First-principles data

When MoSeTe (R3m) (-1.2% biaxial strain in the (0001) plane) is calculated with PET-OMat-S+D3(BJ) (machine-learned potential), the energy relative to the unstrained cell is 3.520 meV/atom and the mean in-plane stress, positive in tension is -2.285 GPa.
When ordered Sc₀.₈In₀.₂N (R3̄m) (under biaxial strain of -1.6% in the (0001) plane) is calculated with SevenNet-0 (machine-learned potential), the energy relative to the unstrained cell is 6.873 meV/atom and the mean in-plane stress, positive in tension is -5.900 GPa.
When ordered SrS₀.₂₅Se₀.₇₅ (R3̄m) (uniaxially strained by -1% along [112̄0]) is calculated with PET-OMat-S (machine-learned potential), the energy relative to the unstrained cell is 0.581 meV/atom and the uniaxial stress, positive in tension is -0.624 GPa.
When TaTiWMo (Pmmn) (-3% uniaxial strain along [100]) is calculated with MACE-MPA-0 (machine-learned potential), the energy relative to the unstrained cell is 12.14 meV/atom and the uniaxial stress, positive in tension is -7.596 GPa.
When ZrSi₂O₆ (C222) (uniaxially strained by -1% along [010]) is calculated with PET-OMat-S (machine-learned potential), the energy relative to the unstrained cell is 0.387 meV/atom and the uniaxial stress, positive in tension is -0.694 GPa.
We ran SevenNet-l3i5 (machine-learned potential) on ordered HfSn₀.₅Si₀.₂₅Ge₀.₂₅O₄ (P4̄m2) (uniaxially strained by -0.8% along [110]) and found that its energy relative to the unstrained cell is 0.292 meV/atom and its uniaxial stress, positive in tension is -0.936 GPa.
We ran GGA-PBE on B20 cobalt monosilicide (P2₁3) (under biaxial strain of +0.8% in the (111) plane) and found that its energy relative to the unstrained cell is 1.871 meV/atom and its mean in-plane stress, positive in tension is 3.259 GPa.
When Li₃PS₄ (lithium tetrathiophosphate) (I4̄2m) (uniaxially strained by -2% along [110]) is calculated with PET-OMat-S (machine-learned potential), the energy relative to the unstrained cell is 0.805 meV/atom and the uniaxial stress, positive in tension is -0.697 GPa.
When TiSn3S7Se (P3m1) (-2.4% uniaxial strain along [1-100], other dimensions held) is calculated with PBE+D3(BJ), the energy relative to the unstrained cell is 5.041 meV/atom and the uniaxial stress, positive in tension is -3.051 GPa.
When ordered CrW₀.₅Mo₀.₅N₂ (Cm) (under biaxial strain of +2.4% in the (100) plane) is calculated with PET-OMat-S (machine-learned potential), the energy relative to the unstrained cell is 15.26 meV/atom and the mean in-plane stress, positive in tension is 10.00 GPa.
We ran GGA-PBEsol on a 2D form of HgSnSeTe (strained +2.25% along both in-plane axes) and found that its energy relative to the unstrained cell is 4.801 meV/atom and its mean in-plane stress, positive in tension is 1.007 N/m.
We ran GGA-PBE on rhombohedral potassium metaniobate (uniaxially strained by -2% along [0001]) and found that its energy relative to the unstrained cell is 3.360 meV/atom and its uniaxial stress, positive in tension is -3.832 GPa.
We ran PET-OMat-S (machine-learned potential) on La-123 (LaBCO) (under biaxial strain of +3% in the (001) plane) and found that its energy relative to the unstrained cell is 17.34 meV/atom and its mean in-plane stress, positive in tension is 6.278 GPa.
When cubic tricopper nitride (uniaxially strained by -3.6% along [001]) is calculated with r²SCAN, the energy relative to the unstrained cell is 16.18 meV/atom and the uniaxial stress, positive in tension is -10.85 GPa.
When SnPd (Pnma) (under biaxial strain of -1% in the (100) plane) is calculated with PET-OMat-S (machine-learned potential), the energy relative to the unstrained cell is 0.709 meV/atom and the mean in-plane stress, positive in tension is -0.588 GPa.
We ran GGA-PBEsol on ZnSiO₃ (zinc metasilicate) (Cm) (under biaxial strain of +2% in the (001) plane) and found that its energy relative to the unstrained cell is 6.507 meV/atom and its mean in-plane stress, positive in tension is 5.378 GPa.